Calculated properties

- Cs2K4Mg2O5 [C2/m, No. 12]: DFT-r2SCAN avg. Bader charge (Cs) 0.74 e, avg. Bader charge (K) 0.80 e, avg. Bader charge (Mg) 1.68 e, avg. Bader charge (O) -1.61 e
- Fr2Se2 [Immm, No. 71]: r2SCAN+rVV10 avg. Bader charge (Fr) 0.79 e, avg. Bader charge (Se) -0.79 e
- Ag2SbBS4 [Pmn2_1, No. 31]: DFT-r2SCAN avg. Bader charge (Ag) 0.43 e, avg. Bader charge (Sb) 1.22 e, avg. Bader charge (B) 1.61 e, avg. Bader charge (S) -0.92 e
- Ca2NI [P63/mmc]: DFT-r2SCAN avg. Bader charge (Ca) 1.44 e, avg. Bader charge (N) -2.05 e, avg. Bader charge (I) -0.83 e
- TiV2Mn3 [P4/mmm, No. 123]: DFT-r2SCAN avg. Bader charge (Ti) 1.10 e, avg. Bader charge (V) 0.61 e, avg. Bader charge (Mn) -0.77 e
- cerussite (PbCO3) [Pnma]: DFT-r2SCAN avg. Bader charge (Pb) 1.55 e, avg. Bader charge (C) 2.32 e, avg. Bader charge (O) -1.29 e
- sodium vanadium jarosite (NaV3(SO4)2(OH)6): r2SCAN+U avg. Bader charge (Na) 0.93 e, avg. Bader charge (V) 2.03 e, avg. Bader charge (H) 0.62 e, avg. Bader charge (S) 4.10 e, avg. Bader charge (O) -1.35 e
- Na5Al(PO4)2F2 [P-3]: DFT-r2SCAN avg. Bader charge (Na) 0.89 e, avg. Bader charge (Al) 2.63 e, avg. Bader charge (P) 3.88 e, avg. Bader charge (O) -1.63 e, avg. Bader charge (F) -0.90 e
- Sr2B5O9Cl [Pnn2, No. 34]: DFT-r2SCAN avg. Bader charge (Sr) 1.68 e, avg. Bader charge (B) 2.43 e, avg. Bader charge (O) -1.64 e, avg. Bader charge (Cl) -0.82 e
- Sr2Pd4Zn3In [P-4m2]: DFT-r2SCAN avg. Bader charge (Sr) 1.41 e, avg. Bader charge (Pd) -0.86 e, avg. Bader charge (Zn) 0.11 e, avg. Bader charge (In) 0.29 e
- CuV4O11 [Cm, No. 8]: DFT-r2SCAN avg. Bader charge (Cu) 1.36 e, avg. Bader charge (V) 2.32 e, avg. Bader charge (O) -0.97 e
- CaLaPd2Ge4 [Amm2, No. 38]: DFT-r2SCAN avg. Bader charge (Ca) 1.44 e, avg. Bader charge (La) 1.56 e, avg. Bader charge (Pd) -0.85 e, avg. Bader charge (Ge) -0.32 e
- La6Co2Ag [Immm, No. 71]: DFT-r2SCAN avg. Bader charge (La) 0.76 e, avg. Bader charge (Co) -1.48 e, avg. Bader charge (Ag) -1.58 e
- SrNi3Zn9 [C2/m, No. 12]: DFT-r2SCAN avg. Bader charge (Sr) 1.32 e, avg. Bader charge (Ni) -0.40 e, avg. Bader charge (Zn) -0.01 e
- BaCuGe [P213]: DFT-r2SCAN avg. Bader charge (Ba) 1.20 e, avg. Bader charge (Cu) -0.37 e, avg. Bader charge (Ge) -0.83 e
- PdRhF6 [R-3, No. 148]: DFT-r2SCAN avg. Bader charge (Pd) 1.57 e, avg. Bader charge (Rh) 1.82 e, avg. Bader charge (F) -0.57 e
- Zr2Ag4Zn3 [Fmmm, No. 69]: DFT-r2SCAN avg. Bader charge (Zr) 1.52 e, avg. Bader charge (Ag) -0.56 e, avg. Bader charge (Zn) -0.27 e
- BaCaPt2 [P-6m2]: DFT-r2SCAN avg. Bader charge (Ba) 1.18 e, avg. Bader charge (Ca) 1.39 e, avg. Bader charge (Pt) -1.29 e
- CaScZnGa [F-43m, No. 216]: DFT-r2SCAN avg. Bader charge (Ca) 1.28 e, avg. Bader charge (Sc) 1.40 e, avg. Bader charge (Zn) -1.07 e, avg. Bader charge (Ga) -1.62 e
- Ba2In17 [R-3m, No. 166]: DFT-r2SCAN avg. Bader charge (Ba) 1.28 e, avg. Bader charge (In) -0.15 e
- C32H34N4O2 [P-1]: r2SCAN+rVV10 avg. Bader charge (C) 0.04 e, avg. Bader charge (H) 0.04 e, avg. Bader charge (O) -0.55 e, avg. Bader charge (N) -0.44 e
- LaAuTe2 [Pbcm]: r2SCAN+rVV10 avg. Bader charge (La) 1.73 e, avg. Bader charge (Au) -0.42 e, avg. Bader charge (Te) -0.65 e
- Sc3PdPtIn3 [P-6, No. 174]: DFT-r2SCAN avg. Bader charge (Sc) 1.57 e, avg. Bader charge (Pd) -1.45 e, avg. Bader charge (Pt) -1.89 e, avg. Bader charge (In) -0.46 e
- K2ZrGe2O6 [C2/m, No. 12]: DFT-r2SCAN avg. Bader charge (K) 0.86 e, avg. Bader charge (Zr) 2.74 e, avg. Bader charge (Ge) 1.82 e, avg. Bader charge (O) -1.35 e
- Zr2Mn [C2/m, No. 12]: DFT-r2SCAN avg. Bader charge (Zr) 0.59 e, avg. Bader charge (Mn) -1.17 e
- Y4Mg5Ag [C2/m, No. 12]: DFT-r2SCAN avg. Bader charge (Y) 1.13 e, avg. Bader charge (Mg) -0.48 e, avg. Bader charge (Ag) -2.13 e
- LaCuAgSi2 [I-4m2, No. 119]: DFT-r2SCAN avg. Bader charge (La) 1.53 e, avg. Bader charge (Cu) -0.16 e, avg. Bader charge (Ag) -0.48 e, avg. Bader charge (Si) -0.44 e
- LiRhSnO4 [Imma, No. 74]: DFT-r2SCAN avg. Bader charge (Li) 0.91 e, avg. Bader charge (Rh) 1.33 e, avg. Bader charge (Sn) 2.48 e, avg. Bader charge (O) -1.18 e
- Mg8ZnGa2 [Immm, No. 71]: DFT-r2SCAN avg. Bader charge (Mg) 1.34 e, avg. Bader charge (Zn) -3.87 e, avg. Bader charge (Ga) -3.44 e
- C2H14F2Fe2N2O10S2 [P-1, No. 2]: r2SCAN+U+rVV10 avg. Bader charge (N) -1.16 e, avg. Bader charge (H) 0.42 e, avg. Bader charge (Fe) 1.58 e, avg. Bader charge (C) 0.32 e, avg. Bader charge (O) -1.39 e, avg. Bader charge (S) 4.07 e
- HfTaCo [Fmmm, No. 69]: DFT-r2SCAN avg. Bader charge (Hf) 1.09 e, avg. Bader charge (Ta) 0.40 e, avg. Bader charge (Co) -1.48 e
- Li2PbO2 [P-1, No. 2]: DFT-r2SCAN avg. Bader charge (Li) 0.89 e, avg. Bader charge (Pb) 1.10 e, avg. Bader charge (O) -1.44 e